Calculated properties

Task: estimate the r²SCAN+SOC result for MoAl (Cmcm).
Answer: computed band-gap energy 0.00 eV